We ran HSE06 on orthorhombic Sr3CaSc2Ag8Ge6 in Fmm2, No. 42 (remark: doubtful: it includes the strain energy of another functional's geometry) and found that its ΔH_mix relative to Ca2ScAg4Ge3 (P-4m2) and Sr2ScAg4Ge3 (P-4m2) is 1.994 meV per atom.